Computed values

At the RPBE on rescaled PBEsol geometries level, a suspended (111)-oriented film, 3 nm in thickness, of cubic cobalt (space group Fm-3m) (15-layer slab) (remark: this method missed its lab check on elements' work functions) shows a Φ of 4.81 eV. According to HSE06 + one-dimensional multiphonon theory, Re on Ti's site in rutile TiO2 (space group P42/mnm) (net spin 1 μB at charge +2 and 2 μB at charge +1, in a metastable form at charge +1) (remark: depends on the cell's size; from an extrapolated curve; other routes probably dominate; depends on where the coupling is taken; such values missed their lab check badly, and real capture can be far faster) has an electron capture cross-section σn at room temperature via direct multiphonon emission, defect charge q = +2 before capture of 1.5e-18 cm², an electron capture cross-section σn at 150 K via direct multiphonon emission, defect charge q = +2 before capture of 2e-18 cm², an electron capture cross-section σn at 450 K via direct multiphonon emission, defect charge q = +2 before capture of 1.3e-18 cm², a direct multiphonon rate coefficient for electron capture at room temperature into the defect with initial charge q = +2 of 1.8e-11 cm³/s and an apparent activation energy for thermally activated electron capture, from σn(T) near 300 K, capture at charge +2 of -0.01 eV. At the RPBE//rev-vdW-DF2 level, chlorine-assisted activation HI* + Cl* → HCl* + I* on Rh(111) precovered with 6.0 Cl per nm² (slab cell with a surface area of 1.01 nm²) (remark: the barrier may be too low, as DFT didn't follow the whole path; DFT didn't follow the whole path) shows an activation barrier from reactants adsorbed at infinite separation of 0.75 eV and an activation energy of the reverse reaction from the separately adsorbed products of 1.39 eV. According to HSE06, a substitutional germanium impurity at the aluminum site adjacent to a substitutional magnesium impurity at the aluminum site (GeAl–MgAl) in α-alumina (charge +1, spin 1/2, about C1 symmetry, nucleus: O with 4 Al at 1.87 to 2.03 Å, 2.56 Å from the atom with the most spin) (remark: HSE06, which gave the structure, may spread the hole too far) has an isotropic ¹⁷O hyperfine constant A_iso of -13.3 MHz, a ¹⁷O dipolar hyperfine coupling T (A∥ = a_iso + 2T) of -20.2 MHz, a local spin population from Voronoi analysis of 0.116 electrons, an atomic s spin population ρs (PAW sphere) of 0.003 electrons and a p-orbital spin population in the atom's PAW sphere of 0.103 electrons. According to HISS, a substitutional zinc impurity at the gallium site adjacent to an arsenic-site vacancy (ZnGa–VAs) in gallium arsenide (N↑ − N↓ equivalent to 0 μB at q = +2 and 1 μB at q = +1) (remark: one charge is never the lowest (negative U); such values missed their lab check) has an emission linewidth at 0 K for electron capture by the +2 charge state of 0.11 eV. According to r2SCAN, a Zn atom (neighbours O at 1.91, 2.00 and 2.02 Å; nearest metal Ga at 2.70 Å; 3.17 Å from the defect) at an O vacancy holding one H (charge 0; as H on metal; the missing O was bonded to 2 Ga and 1 Zn; nearest metals Ga at 1.8 Å, Zn at 2.0 Å, Ga at 2.4 Å, Ga at 2.6 Å and Zn at 3.2 Å) in gallium zinc oxide (amorphous, 2 Ga per 1 Zn) (remark: not checked against measurements; a learned potential made the glass; it may ionize in a larger cell; the isotropic part lacks core polarization; this form is never the stable one in HSE06) has an isotropic HFCC of ⁶⁷Zn of 156 MHz, a principal ⁶⁷Zn hyperfine coupling constant of smallest magnitude of 146 MHz, a ⁶⁷Zn hyperfine tensor eigenvalue of second-largest magnitude of 150 MHz and a principal value of A(⁶⁷Zn) with the largest magnitude of 174 MHz. At the r2SCAN on r2SCAN+rVV10 geometries level, an O atom (in C13H17HfO; bonded to C and Hf) of reacted Hf(MeCp)2Me(OMe) (split into C13H17HfO (on O) and CH3 (on Cu)) on bare, unpassivated (111) Cu2O (at a coverage of 0.81/nm²) (remark: another termination may be more stable; the surface is metastable, as it has a lower form; includes a rearrangement of the slab; other products may be lower) shows a net Bader charge of the oxygen atom in the ground state of -1.23 e. According to RPBE on r2SCAN geometries, a substitutional cadmium impurity at the molybdenum site (CdMo) in orthorhombic molybdenum mononitride (space group Pnma) (remark: not checked against measurements; the perfect host can distort, which makes this less sure) has a solution energy of Cd relative to bulk Cd and bulk Mo of 3.23 eV. According to r2SCAN on HSE06 geometries, a substitutional carbon impurity at the oxygen site adjacent to a substitutional yttrium impurity at the zirconium site (CO–YZr) in monoclinic zirconia (space group P2_1/c) (charge +2, spin 1/2, on the O site with 3 Zr at a mean 2.09 Å, about C1 symmetry, nucleus: Y with 6 O at 2.15 to 2.30 Å and 1 C at 2.67 Å, part of the defect, 2.67 Å from the atom with the most spin) has a local spin population from Voronoi analysis of -0.001 electrons. According to r2SCAN, interstitial H near the Si3N4/Si(111) interface (5.8 Å from interface 1 into the Si, q = +1: bonded to 2 Si, q = -1: bonded to 1 Si) (remark: one site in one model; a metastable level in HSE06; the same calculation in HSE06 missed its lab check) has a (+1/0) charge transition level above the Si VBM of 0.59 eV and a (0/-1) charge transition level above the Si VBM of 0.62 eV. At the PBEsol level, gold at an interstitial site (Au_i) in aluminum nitride (charge state +1) (remark: rough, as an atom is too loosely held to be harmonic) shows an on-site IFC of Au (softest axis) of 2.2 eV/Å², an intermediate principal value of the onsite force-constant tensor Φii of the gold atom of 15.4 eV/Å² and an on-site IFC of Au (stiffest axis) of 45.8 eV/Å². According to r2SCAN, an O atom (bonded to 1 Ga and 3 Zn; 3.86 Å from the defect) at an O vacancy (charge 0; the missing O was bonded to 1 Ga and 3 Zn; nearest metals Zn at 1.4 Å, Zn at 1.8 Å, Zn at 1.8 Å, Ga at 3.2 Å and Zn at 3.2 Å) in gallium zinc oxide (amorphous, 1 Ga per 2 Zn) (remark: such values missed their lab check; a learned potential made the glass; includes a lasting rearrangement of the glass) has a ¹⁷O C_Q of 1.29 MHz and an EFG asymmetry parameter η of 0.22. At the LAK ΔSCF on r2SCAN geometries level, an In atom (neighbours O at 2.09, 2.12, 2.17 and 2.19 Å; H at 1.80 Å; nearest metal In at 3.29 Å; 1.8 Å from the defect) at an O vacancy holding one H (charge -1; as H on metal; the missing O was bonded to 3 In and 1 Zn; nearest metals In at 2.0 Å, Zn at 2.4 Å, In at 2.4 Å, In at 2.5 Å and Zn at 2.9 Å) in amorphous In-Ga-Zn oxide (In:Ga:Zn = 2:1:3) (remark: not checked against measurements; a learned potential made the glass; metals trap two of the electrons, and in HSE06 such forms are almost never as stable as charge +1; includes a lasting rearrangement of the glass; without the cell's charged background, about 0.2 eV higher per unit of positive charge) shows an In 3d core-level binding energy shift relative to the In average in the defect-free film of 0.39 eV. At the PBEsol ΔSCF on r2SCAN+rVV10 geometries level, a Cl atom (in Cl3Ti; bonded to Ti; accepting an H bond from O; Cl-Ti 2.46 Å) of the adsorbed product of the step O-H* + TiCl4 → O-TiCl3* + HCl on hydroxyl-covered MgO(111) bearing 13.1 bridge-bonded OH per nm² (at a coverage of 1.09/nm²) (remark: not checked against measurements; the product may have lower forms) shows a Cl 2p3/2 binding energy shift relative to Cl bonded to Ti in gas-phase TiCl4 of -5.39 eV. According to HSE06, an In vacancy near the Al2O3/cation-terminated In0.5Ga0.5As(001) interface (6.4 Å into the In0.5Ga0.5As from interface 2, the lower cation-terminated (001) face of In0.5Ga0.5As against Al2O3, at a site bonded to 4 As) (remark: one site in one model; a metastable level; this method missed its lab check) has a defect transition level (-1/-2) above EV of In0.5Ga0.5As of 0.36 eV, a depth of the (-1/-2) level below the In0.5Ga0.5As conduction band minimum of 0.16 eV, an E(-1/-2) − EV, with EV of amorphous Al2O3 of 2.25 eV and an energy from the -1/-2 transition level up to the amorphous Al2O3 CBM of 3.19 eV. According to LDA on PBEsol geometries, randomly placed Nb atoms on Ru sites in Ru (space group P63/mmc) (6.2 per 100 lattice sites) has a density of states at the Fermi level of 0.80 states/(eV atom). At the rev-vdW-DF2 level, SiH2I2 adsorbed on Si-terminated IrSi(011) (axes b < a < c) precovered with 4.4 PF3 per nm² (slab cell with a surface area of 1.57 nm²) shows a net QTAIM charge on the adsorbate of 0.06 e, a change in work function due to adsorption of -0.08 eV and an upper end of the adsorbate's harmonic vibrational spectrum of 2197 cm^-1. According to r2SCAN with HSE06 band edges, a substitutional cadmium impurity at the carbon site (CdC) in orthorhombic silicon carbodiimide nitride (space group Aea2) has a zero-phonon transition energy for electron capture by the q = +2 defect of 4.18 eV, a lattice reorganization energy λ (e⁻ capture, initial q = +2) of 1.34 eV, a mean phonon energy of the q → q − 1 electron-capture transition with q = +2 of 119 meV, a configuration-coordinate crossing-point barrier for electron capture by the +2 charge state of 1.50 eV and an emission linewidth at room temperature for electron capture by the +2 charge state of 0.95 eV. At the rev-vdW-DF2 level, the AlH(CH3)2* → AlH(CH3)* + CH3* step on Al-terminated Al3Ti(110) already holding 3.6 N(CH3)2* per nm² (slab cell with a surface area of 1.4 nm²) (remark: this method missed its lab check on clean surfaces' barriers; the saddle has no imaginary mode on a rigid slab; the layer rearranges into a higher form than its reference, and a lower one may exist; it binds differently on the clean surface; the clean surface's value is doubtful) shows a change in apparent activation energy relative to the clean surface, both measured from the gas phase of 0.39 eV. At the r2SCAN+rVV10 level, a free-standing (101) film of 6 cation layers cut from anatase (I41/amd) TiO2 (2×1 cell, bare, doped with 1 Si for Ti per 39 Å² cell, dopants in the outermost cation layer) (remark: not checked against measurements; the k-mesh can miss a band edge) shows an E_vac − E_VBM at the surface closest to the dopants of 7.89 eV, an ionization energy I of the face farther from the dopants of 7.71 eV, an E_vac − E_CBM at the surface near the dopants of 5.27 eV, an electron affinity (EA) at the face farther from the dopants of 5.09 eV and a calculated band-gap energy (counting any surface states) of 2.62 eV. According to PBEsol, wurtzite GaN co-doped with Zn (25% of cation sites) and Sn (25% of cation sites) (fully relaxed, one Ga24Zn12Sn12N48 SQS, uniform switching through the layered hexagonal (P6_3/mmc) structure) (remark: not checked against measurements) has a ferroelectric switching barrier of 334.7 meV per formula unit and a total energy change on polarization reversal with the dopant configuration frozen of 1.4 meV per formula unit. According to ωB97M-V/C-PCM//B3LYP-D4, the reaction in water of the OH⁻ anion with the silicon nitride model compound SiF3-NHSi(NH2)3 to break the Si–N bond (plus 3 explicit H2O, etchant conc. 1 M, proceeding associatively) (remark: this method missed its lab check; ωB97M-V's Si-N barriers are far below those from measured etch rates) has a Gibbs free energy barrier at 25 °C (largest rise from the reactants or any preceding minimum) of 61.1 kJ/mol and a log₁₀(k_TST/s⁻¹) per bond (25 °C, [etchant] = 1 M) of 2.1. According to r2SCAN on r2SCAN+rVV10 geometries, the adsorbed product of the step CCTBA → CO* + C11H10Co2O5* (CCTBA dissociates at its Co-C bond) on bare W(110) (coverage 0.88 per nm²) (remark: the product may have lower forms) has a work function with the adsorbate present of 4.65 eV. At the ωB97M-V//ωB97X-D3(BJ) level, gaseous Co(CO)2(SMe2) (name: dicarbonyl(dimethyl sulfide)cobalt) (remark: not checked against measurements) shows an adiabatic ionization potential of 5.86 eV. At the rev-vdW-DF2 level, the band of the Si-O stretch of OH bonded to Si (mixed with the bend of OH bonded to Si; motion of the slab's own bonds; the lower in wavenumber of 2 such; one mode per cell) at the reacting site after the step O-MoCl4* + N2H4 → O-MoCl3(NHNH2)* + HCl (earlier: MoCl5 binds at O-H and loses Cl as HCl) on α-cristobalite SiO2(101) with 4.9 single silanols per nm² (1.6 nm² cell) (remark: such values missed their lab check in r2SCAN+rVV10; the product may have lower forms) shows a band position (harmonic approximation) of 905 cm^-1. According to HSE06, Os on In's site in bixbyite In2O3 (space group Ia-3) (on the In site with 6 O neighbours at a mean 2.18 Å, net spin 3 μB at charge +2 and 2 μB at charge +1) has a transition level ε(+2/+1) measured from the VBM of 2.13 eV and a transition level ε(+2/+1) measured down from the CBM of 0.47 eV. According to PBEsol, Sn_4/θ-TaN(0001):NH (1 ML, on the next N sites) (unreacted with the surface) (remark: the same calculation in r2SCAN+rVV10 missed its lab check; a lower flat form between the capping groups may have been missed; an idealized termination) has a heaped or upright form energy, taken relative to the flat-lying form of -0.07 eV. At the LC-ωPBE-D3(BJ)/SMD//B3LYP-D4 level, the aqueous cleavage of the Si-N bond of Si(NH2)3-N(SiH3)2 (a cluster model of silicon nitride) by NH2O⁻ (3 further explicit waters, etchant at 1 mol/L, associative path) (remark: this method missed its lab check; no saddle was found, so a constrained structure stands in for it) shows an activation free energy from the separated reactants to the first transition state (Si–O bond formation) at 25 °C of 47.6 kJ/mol. At the rev-vdW-DF2 level, the band of the N-C stretch of CH3 bonded to N (mixed with the N-C stretch of CH2 bonded to C and N; rock of CH3 bonded to C; the highest in wavenumber of 3 such; one mode per cell) at the reacting site after the step Hf(NEtMe)4 → Hf(NEtMe)3* + NEtMe* on bare buckled-dimer Ge(100)-p(2×2) surface (1.3 nm² per periodic cell) (remark: the product may have lower forms) shows an average length of the stretching bonds of 1.447 Å. According to transition-state theory with Eckart tunneling on ωB97M-V//ωB97X-D3(BJ), the gas-phase abstraction Pt(CH3)2(cod) + NH2 → Pt(cyclo[CH2CH2CHCHCH2CHCHCH])(CH3)2 + NH3 (cod: 1,5-cyclooctadiene) (remark: not checked against measurements) has a log10 of the reaction efficiency k/k_coll at 100 °C in the high-pressure limit of -6.0, a log10 of the reaction efficiency k/k_coll at 200 °C in the high-pressure limit of -5.6, a log10 of the reaction efficiency k/k_coll at 300 °C in the high-pressure limit of -5.3 and a log10 of the reaction efficiency k/k_coll at 400 °C in the high-pressure limit of -5.1. According to r2SCAN-D4/SMD//B3LYP-D4, the wet-etch reaction in which aqueous HF2⁻ breaks the Si-Si bond of silicon modeled as a SiF3-SiH2F cluster (plus 3 explicit H2O, etchant conc. 1 M, proceeding associatively) (remark: this method missed its lab check) has a G(reactant complex) − G(separated reactants) at 25 °C of 21.3 kJ/mol, a ΔG_TS1 referenced to the separate reactants (Si–O bond making and H transfer, T = 25 °C) of 22.7 kJ/mol, a Gibbs free energy of the first intermediate (adduct) relative to the separated reactants at 25 °C of -12.6 kJ/mol, a Gibbs energy of the second transition state relative to the separated reactants (Si-F forms, Si-O breaks and 3 H transfers, 25 °C) of 11.5 kJ/mol, a Gibbs free energy of the second intermediate (adduct) relative to the separated reactants at 25 °C of -33.5 kJ/mol and a free energy of the third transition state (Si–F bond forming, hydrogen transfer) with respect to the isolated reactants at 25 °C of -16.1 kJ/mol. At the rev-vdW-DF2//r2SCAN+rVV10 level, the reaction HfH4* → Hf vacancy + HfH4(g) at a top Hf atom (originally bonded to 6 F; already out on the surface, 6.3 Å from its lattice site) on fluorinated monoclinic HfO2(-111), with 18.3 F per nm² (in a rebuilt form of the surface, 1.31 nm² cell) (remark: not checked against measurements; the last uptake includes an O atom's return to its site; the surface has many rebuilt forms, and lower ones may exist; the surface is metastable, as it has a lower form) shows an E_des(etch product) of 3.59 eV.